{"formula": "hydroxylated monoclinic HfO2(001) surface (7.6 bridging OH/nm²)", "case": "Al atom (in CH3AlCl; bonded to C and Cl, and to 3 O of the surface) of the adsorbed product of the step O-H* + AlMe2Cl → O-AlMeCl* + CH4, at a coverage of 0.95/nm²", "xc": "r2SCAN ΔSCF on r2SCAN+rVV10 geometries", "remark": "its lab check passed, but had no case like this; its calibration, in a metal, may not carry over; the product may have lower forms", "core-level Al 2p3/2 binding energy (from the vacuum level of the adsorbate-free surface, calibrated to one measured line) [eV]": 78.60}
{"formula": "reaction Ti(N(CH3)2)2Cl2* → Ti(CH3NCH2)(N(CH3)2)Cl2* + H* on Al-terminated γ-TiAl(110) precovered with 17.5 Al per nm²", "case": "slab area 1.37 × 10⁻¹⁴ cm² per cell", "xc": "rev-vdW-DF2", "remark": "this method missed its lab check on clean surfaces' barriers; the barrier may be too high, as the path starts above the reactants' lowest state; the barrier may be too low, as DFT didn't follow the whole path", "activation barrier from the adsorbed reactant [eV]": 0.80, "energy of the transition state relative to the gas-phase reactant [eV]": -0.79, "energy of the transition state less that on the clean surface, both relative to the gas [eV]": 0.18}
{"formula": "initially bare Co(0001), after adsorbing 28.5 H per nm²", "case": "0.63 nm² cell", "xc": "r2SCAN+rVV10", "remark": "a lower structure may exist; this method missed its lab check on level shifts", "work function [eV]": 4.89, "change in work function from the unmodified surface [eV]": -0.18}
{"formula": "a regular Hf-O bond near the interface of amorphous HfO2 on monolayer MoS2", "case": "1.6 Å into the amorphous HfO2 from interface 1, total charge 0, reaction: Hf-O + H2 → Hf-H + H-O", "xc": "r2SCAN+rVV10", "remark": "one path at one site in one model; not checked against measurements", "forward barrier [eV]": 0.56, "reverse barrier [eV]": 0.22, "reaction energy (final less initial state) [eV]": 0.34}
{"formula": "rhombohedral germanium telluride", "sg": "R3m, rhombohedral", "case": "polar rhombohedral structure, in uniaxial strain normal to (10-10), lateral lattice held", "xc": "r2SCAN meta-GGA", "distance between the Ge-Te neighbours that the load stretches most (at 0% tensile strain) [Å]": 2.817, "distance between the Ge-Te neighbours that the load stretches most (at 1.2% tensile strain) [Å]": 2.840, "distance between the Ge-Te neighbours that the load stretches most (at 2.1% tensile strain) [Å]": 2.867, "distance between the Ge-Te neighbours that the load stretches most (at 2.6% tensile strain) [Å]": 2.882, "distance between the Ge-Te neighbours that the load stretches most (at 3% tensile strain) [Å]": 2.901, "distance between the Ge-Te neighbours that the load stretches most (at 3.4% tensile strain) [Å]": 2.935}
{"formula": "zinc-blende GaAs", "sg": "F-43m", "case": "B on Ga's site next to Mg on Ga's site, charge -1, Cs symmetry, atom: the defect's B, with 4 As as neighbours", "xc": "r2SCAN meta-GGA", "on-site force constant (stiffest axis, with all other atoms held) [eV/Å²]": 10.6, "on-site force constant (middle axis, with all other atoms held) [eV/Å²]": 9.12, "on-site force constant (softest axis, with all other atoms held) [eV/Å²]": 8.42}
{"formula": "otherwise H-passivated Si(001)-(2×1) surface", "case": "band of the twist of BH2 bonded to two Si (one mode per cell) at the reacting site after the step BH3(g) → BH2* + H* (at neighbouring atoms of two dimers in one row (bare Si and bare Si)), computational cell 2.4 nm² in area", "xc": "GGA-PBEsol", "remark": "not checked against measurements; the product may have lower forms", "infrared intensity (per cell, field normal to the surface) [km/mol]": 0.3}
{"formula": "gaseous CCl2I", "case": "name: dichloroiodomethyl radical", "xc": "binary-encounter-Bethe (BEB) theory on G0W0 levels//ωB97X-D3(BJ)", "remark": "not checked against measurements", "electron-impact ionization rate coefficient (Maxwellian electrons, kT = 2 eV) [m³/s]": 5.1e-16, "electron-impact ionization rate coefficient (Maxwellian electrons, kT = 3 eV) [m³/s]": 3.8e-15, "electron-impact ionization rate coefficient (Maxwellian electrons, kT = 5 eV) [m³/s]": 2.3e-14, "electron-impact ionization rate coefficient (Maxwellian electrons, kT = 10 eV) [m³/s]": 1.1e-13}
{"formula": "one additional B atom incorporated in an amorphous WSi2 matrix", "case": "in one cell, at the highest saddle of the easiest endless path, with nearby atoms Si 1.96, Si 2.03, W 2.16, W 2.28, W 2.50 Å away, without zero-point energy", "xc": "r2SCAN meta-GGA", "remark": "not checked against measurements; the glass itself settled at a site, which makes this unsure; for H in metallic glasses such barriers are mostly above the measured ones; a learned potential made the glass", "activation energy of diffusion [eV]": 1.70}
{"formula": "H2O2 oxidation of the Si–H bond in Si(OSiH3)(SiH3)2-H in water in the presence of HCl (cluster model of native oxide on Si)", "case": "1 mol dm⁻³ preassociated etchant, 3 further water molecules treated explicitly, oxidation in more than one elementary step", "xc": "B3LYP-D4/C-PCM", "remark": "this method missed its lab check", "Gibbs energy rise at 25 °C (between the two points that set ωB97M-V's barrier) [kJ/mol]": 110.4}
{"formula": "near-interface C_O in a-SiO2/a-InGaZnO4 (model 2)", "case": "3.7 Å deep in a-InGaZnO4, measured from interface 1", "xc": "HSE06 hybrid DFT", "remark": "one site in one model; shallow levels aren't counted; includes a wider rearrangement of the stack", "stable charge across the gap of amorphous InGaZnO4 [e]": 6}
{"formula": "layer of adsorbed CN on aluminum-terminated Ni2Al3 (10-11)", "case": "slab area 1.21 × 10⁻¹⁴ cm² per cell", "xc": "r2SCAN+rVV10//rev-vdW-DF2", "remark": "not checked against measurements", "mean formation energy per adsorbate (0.8 per nm², against CH4(g), NH3(g) and H2(g)) [eV]": 1.95, "mean formation energy per adsorbate (4.1 per nm², against CH4(g), NH3(g) and H2(g)) [eV]": 2.14, "mean formation energy per adsorbate (5.8 per nm², against CH4(g), NH3(g) and H2(g)) [eV]": 2.27, "mean formation energy per adsorbate (8.3 per nm², against CH4(g), NH3(g) and H2(g)) [eV]": 2.57}
{"formula": "O_i in a-In-Ga-Zn-O (In:Ga:Zn = 1:4:1)", "case": "where, in charge state 0, a peroxide bond joins an O lying 1.92 and 1.95 Å from two Ga atoms to an O lying 2.03 Å from Ga and 2.06 Å from Zn", "xc": "HISS", "remark": "a learned potential made the glass; not checked against measurements, and a related check on crystals missed; one site in one model; includes a lasting rearrangement of the glass", "transition level below conduction band (0/-2) [eV]": 1.65, "transition level above valence band (0/-2) [eV]": 2.35}
{"formula": "a bilayer of GaSe-type In2SeTe (Se-In-In-Te from the bottom) on GaSe-type In2SeTe (Te-In-In-Se from the bottom) sliding from AbbA BccB to AbbA CaaC stacking", "case": "sites lettered from the bottom, anions in capitals", "xc": "DFT-LDA", "remark": "not checked against measurements", "energy of a shear domain wall (Frenkel-Kontorova model) [eV/nm]": 0.791, "energy of a tensile domain wall (Frenkel-Kontorova model) [eV/nm]": 1.307, "width of a tensile domain wall (Frenkel-Kontorova model) [nm]": 4.75}
{"formula": "SrTiO3–SrHfO3 perovskite superlattice with (001) orientation", "case": "1+3 cation planes per period, relaxed, P1c1, axes of the pseudocubic cell with a ≤ b", "xc": "GGA-PBEsol", "remark": "not checked against measurements; omits the quantum motion that keeps real SrTiO3 non-polar", "mean polar displacement of Ti along a [Å]": 0.149, "mean polar displacement of Ti along b [Å]": 0.149, "mean polar displacement of Ti along c [Å]": 0.003}
{"formula": "hexagonal vanadium disilicide", "sg": "P6222, hexagonal", "case": "N at a vacancy trap on the V sublattice, vacancy creation plus N insertion beside 4 Si, NH3 dissociating to supply N and give off H2, removed V at the pure element's chemical potential", "xc": "RPBE on rescaled r2SCAN geometries", "remark": "not checked against measurements", "solution energy (without zero-point energy) [eV]": 5.21, "solution energy (with zero-point energy from r2SCAN) [eV]": 4.79}
{"formula": "O dangling bond (backed by three Hf) with Cl in place of the O near the interface of amorphous HfO2 on monolayer WS2", "case": "1.9 Å deep in a-HfO2, measured from interface 1", "xc": "HSE06+D3(BJ)", "remark": "one site in one model; not checked against measurements", "passivation reaction energy (negative if exothermic) exchanging atoms with Cl2 molecules and O2 molecules (Fermi level at mid-gap of monolayer WS2) [eV]": -0.31}
{"formula": "reaction Ru(acac)2(CO)2(g) + 6 AlH3(N(CH3)3)(g) → RuAl6(s) + 6 N(CH3)3(g) + 2 CH3CHCH2(g) + 6 CO(g) + 10 H2(g)", "case": "acac: acetylacetonate", "xc": "optB88-vdW//rev-vdW-DF2", "remark": "this method missed its lab check, putting depositions too far uphill", "electronic reaction energy [eV]": 6.63, "reaction free energy with each gas at 1 bar (200 °C) [eV]": -5.52, "reaction free energy with each gas at 1 bar (300 °C) [eV]": -7.81, "reaction free energy with each gas at 1 bar (400 °C) [eV]": -10.10}
{"formula": "Rh", "sg": "Fm-3m", "case": "kink in the step along [011] on the (100) surface, unreconstructed, from the vicinal (11 -2 1) surface with kinks 8.0 Å apart and terraces 9.8 Å wide", "xc": "GGA-PBEsol", "lowering of the kink energy by relaxation [meV]": 50, "number of missing neighbours per kink (within 3.20 Å, beyond the straight step's)": 1}
{"formula": "reaction MoO2(acac)2* + O* → MoO2(CH3C(O)CHC(CH2)O)(acac)* + OH* on Mo(321) precovered with 7.8 O per nm²", "case": "1.67 nm² cell, acac: acetylacetonate", "xc": "RPBE//rev-vdW-DF2", "remark": "the layer rearranges into a higher form than its reference, and a lower one may exist; no saddle, and the path may rise further", "energy of the proposed path's top above the separately adsorbed reactants [eV]": 2.02}
{"formula": "Ta3N5 (amorphous)", "case": "reaction Ta-N + HCl → Ta-Cl + H-N of one molecule with one Ta-N bond, minimum encountered when sampling such bonds", "xc": "rev-vdW-DF2 on r2SCAN+rVV10 geometries", "remark": "the same calculation in r2SCAN+rVV10 missed its lab check on reaction energies; a learned potential made the glass; the search is unsure in glasses with a metal; the attacked bond doesn't fully break", "reaction energy (from the free gas and the empty glass, negative if favourable) [eV]": -1.08}
{"formula": "alpha-quartz germanium dioxide", "sg": "P3121, trigonal", "case": "B on the Ge site, total magnetic moment 2 μB for q = +1 and 1 μB for q = 0, metastable configuration at q = +1", "xc": "HSE06 hybrid DFT", "remark": "the same atoms are lower as another defect; from an extrapolated curve; such barriers missed their lab check, and real ones can be far lower", "classical capture barrier from the configuration-coordinate curves (electron capture at charge +1) [eV]": 2.07, "classical capture barrier from the configuration-coordinate curves (hole capture at charge 0) [eV]": 0.14, "Marcus capture barrier (hole capture at charge 0) [eV]": 0.17}
{"formula": "surface-fluorinated rutile-type SnO2(110) with an areal F density of 9.3 nm⁻²", "case": "ligand transfer F* + AlCl2(CH3) → Cl* + AlFCl(CH3), which hands Cl to a top Sn atom (originally bonded to 5 O and 1 F), periodic surface cell, 1.29 nm² in area", "xc": "RPBE//r2SCAN+rVV10", "remark": "r2SCAN+rVV10 missed its lab check on barriers; a lower path may exist; sensitive to the slab's thickness", "activation barrier (from the adsorbed state) [eV]": 0.18, "transition-state energy (relative to the separated reactants) [eV]": 0.05, "reverse barrier (from the adsorbed products) [eV]": 0.37}
{"formula": "luzonite Ga3AlAs4", "sg": "P-43m", "case": "K on Ga's site, an ordered alloy", "xc": "DD-RSH-CAM", "transition level above valence band (+1/0) [eV]": 0.35, "transition level below conduction band (+1/0) [eV]": 1.54}